DFT results

r2SCAN meta-GGA gives the (104) surface of FeGa$_4$Mn$_3$ (space group P4/mmm) a γ$_{surf}$ of 1.12 J/m2.
r2SCAN+rVV10 predicts that CaCeGe$_2$ (space group Cmcm) (remark: the magnetic order is undecided) has a largest atom-resolved magnetic moment of 1.08 μB, a J$_s$ of 0.18 T, an absolute DOS spin polarization at E$_F$ of 19 % and a FM stabilisation energy against the most favourable competing order of 1 meV per magnetic atom.
r2SCAN+rVV10 gives GeSc$_2$Se$_4$ (space group Fd-3m) a bulk modulus of 57 GPa.
the study of doping limits (r2SCAN+rVV10, against HSE06's band edges) predicts that γ-GaSe (space group R3m) has an n-type dopability limit below the conduction-band minimum (CBM) of -0.07 eV and a p-type pinning energy relative to the VBM of -0.84 eV.
HSE06+D3 predicts that Al$_4$GaSb$_5$ (space group Imm2) has a net magnetization of 0.00 Bohr magnetons per atom.
r2SCAN meta-GGA predicts that the (11-20) surface of CuPt$_3$Y$_2$ (space group P6$_3$/mmc) has a work function φ of 3.99 eV.
r2SCAN+rVV10 gives Zr2CoCuGe2 (space group Pmc21) a net magnetization of 0.00 Bohr magnetons per atom.
r2SCAN meta-GGA predicts that Ca$_2$FeN$_2$ (space group C2/m) has a J$_s$ of 0.00 T and a FM stabilisation energy against the most favourable competing order of -344 meV per magnetic atom.
B3LYP gives Y8ZrV7O32 (space group I-4) a calculated band-gap energy of 0.00 eV.
an optimally tuned hybrid with spin-orbit coupling predicts that Ag$_4$SiO$_4$ (silver orthosilicate) (space group P4$_2$/n) has a calculated band-gap energy of 2.98 eV.
r2SCAN meta-GGA predicts that Al$_2$Ca$_3$Ge$_2$ (space group Immm) has a volume of 24.8 A^3/atom.
BEEF-vdW, on RPBE's structures predicts that the (121) surface of In$_4$La$_3$Mg$_4$ (space group Immm) has a Cl adsorption energy (BEEF-vdW) of -2.51 eV.
r2SCAN meta-GGA predicts that As$_2$LaPd$_4$ (space group P4$_2$/mnm) has a modulus of rigidity (G) of 44 GPa and a modulus of elasticity in tension of 119 GPa.
DFT (PBEsol) predicts that the (100) surface of Bi$_3$Sr (space group Pm-3m) has a γ$_{surf}$ of 0.56 J/m2.
RPBE predicts that the (100) surface of AuCdCuS$_2$Se$_2$Si (space group P2$_1$) has a RPBE ΔE$_{ads}$(*H) of 1.09 eV.
r2SCAN meta-GGA gives InO$_3$Sm (space group Pnma) a volume of 13.4 A^3/atom.
r2SCAN meta-GGA predicts that the (0001) surface of Ni3Sn-type MoRh$_3$ (remark: on (0001), O next to Mo, H to Mo and Rh) has a dissociation barrier of adsorbed H$_2$O (r2SCAN) of 0.56 eV and a r2SCAN saddle-point energy for H$_2$O dissociation of -0.203 eV.
r2SCAN meta-GGA predicts that Al$_2$Mg$_2$S$_2$Se$_3$ (space group P-3m1) has an electronic part of the relative permittivity at the r²SCAN level of 5.07.
r2SCAN meta-GGA predicts that the (111) surface of Mg$_8$PrZn$_4$ (space group I4/mmm) has a γ$_{surf}$ of 0.96 J/m2.
r2SCAN meta-GGA gives Mg$_2$Pd$_5$Y (space group I4/mmm) a calculated band-gap energy of 0.00 eV.
r2SCAN meta-GGA gives the (100) surface of Ni3Si (space group I-4) (no spin) a γ$_{surf}$ of 2.25 J/m2.
RPBE predicts that the (10-11) surface of rhombohedral Co$_{17}$Th$_2$ has a RPBE ΔE$_{ads}$(*O) of -1.325 eV.
r2SCAN meta-GGA gives YMg4Pd (space group Pmma) a net magnetization of 0.00 Bohr magnetons per atom.
r2SCAN meta-GGA predicts that Sr4LaSe5 (space group I4/mmm) has a formation energy of -2.33 eV per atom.